We ran r2SCAN+rVV10 on Rb2GeCl4F2 [C2/m] and found that its electron DOS effective mass is 0.77 m_0, its effective density of states in the conduction band at 300 K is 1.7e+19 per cm³, its spacing of the two lowest CBs is 3.24 eV, its mh is 1.7 m_0, its density of states effective mass of holes is 2.9 m_0 and its effective DOS Nv (T = 300 K) is 1.2e+20 per cm³.
When C32H36Br2N4 [P-1] is calculated with r2SCAN+rVV10, the electron DOS effective mass is 3.0 m_0, the effective density of states in the conduction band at 300 K is 1.3e+20 per cm³, the spacing of the two lowest CBs is 1.14 eV, the mh is 4.3 m_0, the density of states effective mass of holes is 3.7 m_0 and the effective DOS Nv (T = 300 K) is 1.8e+20 per cm³.
When C6H8CdN6O6 [P21/c] is calculated with r2SCAN+rVV10, the electron DOS effective mass is 14 m_0, the effective density of states in the conduction band at 300 K is 1.4e+21 per cm³, the spacing of the two lowest CBs is 0.00 eV, the mh is 3.3 m_0, the density of states effective mass of holes is 7.5 m_0 and the effective DOS Nv (T = 300 K) is 5.1e+20 per cm³.
We ran r2SCAN+rVV10 on TiP2Se6 [R3] and found that its electron DOS effective mass is 7.9 m_0, its effective density of states in the conduction band at 300 K is 5.6e+20 per cm³, its spacing of the two lowest CBs is 0.10 eV, its mh is 1.6 m_0, its density of states effective mass of holes is 5.1 m_0 and its effective DOS Nv (T = 300 K) is 2.9e+20 per cm³.